Calculated properties

When Mg23Ba6 (#225) is calculated with r2SCAN meta-GGA, the stiffness matrix element C11 is 45.8 GPa, the stiffness matrix element C12 is 16.1 GPa and the stiffness matrix element C44 is 19.7 GPa. We ran r2SCAN+rVV10 on BiPd3Ba (#74) and found that its unscreened plasma energy of the conduction electrons is 2.96 eV, its lowest principal unscreened plasma frequency is 2.65 eV, its lowest plasmon frequency is 8.91 eV, its Q_LSP (−ε′/ε″) at 633 nm is 0.01, its solar energy absorption of an opaque layer is 48 % and its fraction of daylight transmitted by a 10-nm-thick film is 30 %. When AlRhTiMg (#216) is calculated with r2SCAN + spin-orbit coupling, the valence-band spin splitting Δ_v is 0.00 meV, the valence-band spin-splitting constant is 0.06 eV Å and the SOC-induced conduction-band spin splitting is 0.00 meV. We ran r2SCAN meta-GGA on GaPd2Ba (#166) and found that its d_NN(Pd–Ga) is 2.60 Å and its d_NN(Ba–Pd) is 3.30 Å. We ran r2SCAN meta-GGA on Zn5PdCa6 (#65) and found that its ρλ along the worst axis is 13.8 ×10⁻¹⁶ Ω m². We ran r2SCAN meta-GGA on Sc11Pd4Ga9 (Cmmm) and found that its number of electrons in occupied 4p states per Ga atom is 2.5 and its barycentre of the filled part of the Ga 4p band referenced to the Fermi energy is -2.52 eV. When Ga2Mg4Sr (#65) is calculated with r2SCAN meta-GGA, the Ga–Ga nearest-neighbor distance is 2.52 Å, the d_NN(Mg–Ga) is 2.79 Å and the d_NN(Sr–Ga) is 3.46 Å. When AuNi3Zr8 (#21) is calculated with r2SCAN meta-GGA, the Im ε_inter at ħω = 3 eV is 15 and the Im ε_inter at ħω = 5 eV is 7.8. We ran r2SCAN meta-GGA on ZnMnRbH6 (#187) and found that its distance to the convex hull is 57 meV/atom, its crystal binding energy relative to isolated atoms is 2.25 eV/atom and its density ρ is 3.38 g/cc. When FrCeS2O8 (#147) is calculated with r2SCAN+U shifted to the HSE06 gap, the RI at 589 nm (polarization ⊥ c) is 1.53 and the refractive index for 589 nm light polarised parallel to the c-axis is 1.54. When C7H14INaO6 (#20) is calculated with r2SCAN+rVV10 shifted to the HSE06 gap, the photon energy hν at the 1 per micron onset of direct absorption is 6.23 eV, the calculated absorption onset relative to the band gap is 0.00 eV, the photon energy hν at the 10 per micron onset of direct absorption is 6.60 eV, the direct optical absorption coefficient α at λ = 589 nm is 0.00 per μm and the ideal solar conversion efficiency of a 0.5 micron thick PV cell without phonon-assisted absorption is 0.0 %. When C12H4Cl8CrN2 (#15) is calculated with r2SCAN+rVV10, the calculated minimum direct band gap is 1.57 eV. We ran r2SCAN meta-GGA on La3SiN3Se2 (#148) and found that its n-type DOS effective mass is 2.5 mₑ, its effective density of states for electrons at T = 300 K is 1e+20 cm⁻³, its ΔE to next CB is 0.09 eV, its m_h is 12 mₑ, its valence-band density-of-states effective mass is 13 mₑ and its valence band effective density of states N_v at 300 K is 1.2e+21 cm⁻³. We ran r2SCAN+rVV10 on C8H7O2RbTe (P21/c) and found that its conduction-band effective mass is 7.20 mₑ. When 2H-CrS2 is calculated with r2SCAN+rVV10, the average Bader volume per Cr atom is 8.8 Å³ and the average Bader volume per S atom is 21.0 Å³. We ran r2SCAN meta-GGA on ordered Ba0.5Sr0.5Mg3 (#38) and found that its Ba 5d contribution to N(E_F) in states per eV per Ba atom is 1.54 and its Sr 4d contribution to N(E_F) in states per eV per Sr atom is 1.16.